Computed values

crystal; symmetry; functional; result
La2Zn3; Cmcm; DFT (r2SCAN); net moment 0.08 μB/atom
Bi3AsTe6; R3m; hybrid DFT (HSE06); calculated band gap 0.65 eV
Li4GdSbO6; C2; DFT (r2SCAN); site moments (Gd) 6.84 μB
LaY4Rh5 intermetallic; P4/mmm; DFT (r2SCAN); energy of formation -0.82 eV/atom
MgIrCuGa; F-43m; DFT (r2SCAN); "mean Bader charge (Mg) 1.61 e; mean Bader charge (Ir) -1.83 e; mean Bader charge (Cu) -0.20 e; mean Bader charge (Ga) 0.41 e"
Ti4Ta4Mo3 intermetallic; C2/m; DFT (r2SCAN); "colour CIELAB (L*) 79; colour CIELAB (a*) 1; colour CIELAB (b*) 3; colour CIELAB (C*) 3"
Ag2ZnSiSe4; I-4; r2SCAN+SOC; "valence split off energy 0.21 eV; valence spin splitting 44 meV; valence spin splitting coefficient α 0.38 eV Å; conduction spin splitting 0.00 meV"
YBi2F11 (yttrium bismuth fluoride); Ibam; DFT (r2SCAN); states at Fermi level with spin-orbit coupling 0.06 per eV per atom
TlEu2Se3 (thallium europium selenide); Immm; r2SCAN+rVV10; net moment 2.21 μB/atom
CsPu(PO4)2; P-3; r2SCAN+U; "other spins edge below the valence band top 0.21 eV; other spins edge above the conduction band bottom 0.56 eV"
SrCa5Se6 (strontium calcium selenide); C2/m; r2SCAN+rVV10 shifted to the HSE06 gap; "refractive index at long wavelengths 2.23; electronic permittivity 4.98; refractive index at 589 nm 2.34; birefringence at long wavelengths 0.000; birefringence at 589 nm 0.000; Abbe number 16"
C6H11N3; C2/c; r2SCAN+rVV10; "electron density of states mass 6.2 m_e; effective density of conduction states at 300 K 3.9e+20 per cm³; distance to the next conduction band 0.06 eV; hole mass 12 m_e; hole density of states mass 11 m_e; effective density of valence states at 300 K 8.9e+20 per cm³"